Calculated properties

r²SCAN+rVV10 predicts that rhombohedral thallium cerium scandium sulfide (Tl3Ce3ScS8) (space group R-3m, No. 166) has a sizes of spin moments (with spin-orbit coupling, Ce) of 0.70 μB.

r²SCAN+rVV10 gives triclinic potassium mercury ruthenium chloride (KHg2RuCl8) (space group P-1, No. 2) a sizes of spin moments (with spin-orbit coupling, Ru) of 0.72 μB.

DFT (r2SCAN) predicts that tetragonal chromium iridium phosphide (CrIr5P) (space group P4/mmm, No. 123) has a sizes of spin moments (with spin-orbit coupling, Cr) of 2.09 μB and a net spin moment (with spin-orbit coupling) of 1.40 μB per formula unit.

r²SCAN+rVV10 predicts that rhombohedral PuOCl (space group R-3m, No. 166) has a sizes of spin moments (with spin-orbit coupling, Pu) of 4.17 μB.

DFT (r2SCAN) gives monoclinic strontium zinc iridium oxide (SrZnIrO5) (space group C2/c, No. 15) a sizes of spin moments (with spin-orbit coupling, Ir) of 0.96 μB.

DFT (r2SCAN) gives tetragonal CrPd2Pt intermetallic (space group P4/mmm, No. 123) a sizes of spin moments (with spin-orbit coupling, Cr) of 3.37 μB.

r²SCAN+rVV10 predicts that monoclinic cesium potassium neptunium selenide (Cs3KNp2Se6) (space group C2/m, No. 12) has a sizes of spin moments (with spin-orbit coupling, Np) of 2.83 μB.

DFT (r2SCAN) gives orthorhombic VFeIrPt intermetallic (space group Pmmm, No. 47) a sizes of spin moments (with spin-orbit coupling, V) of 1.56 μB, a sizes of spin moments (with spin-orbit coupling, Fe) of 3.09 μB, a sizes of spin moments (with spin-orbit coupling, Ir) of 0.36 μB and a net spin moment (with spin-orbit coupling) of 1.72 μB per formula unit.

DFT (r2SCAN) gives tetragonal Mg2TiPt3 intermetallic (space group P4/mmm, No. 123) a sizes of spin moments (with spin-orbit coupling, Ti) of 0.53 μB and a net spin moment (with spin-orbit coupling) of 0.67 μB per formula unit.

DFT (r2SCAN) gives rhombohedral Np2Ir3Zn intermetallic (space group R-3m, No. 166) a sizes of spin moments (with spin-orbit coupling, Np) of 3.31 μB, a sizes of spin moments (with spin-orbit coupling, Ir) of 0.24 μB and a net spin moment (with spin-orbit coupling) of 6.78 μB per formula unit.

DFT (r2SCAN) gives monoclinic lithium aluminum iridium oxide (Li4AlIrO6) (space group C2, No. 5) a sizes of spin moments (with spin-orbit coupling, Ir) of 0.73 μB and a net spin moment (with spin-orbit coupling) of 1.73 μB per formula unit.

r²SCAN+rVV10 predicts that monoclinic cesium iron telluride (Cs7Fe4Te8) (space group Cc, No. 9) has a sizes of spin moments (with spin-orbit coupling, Fe) of 3.25 μB.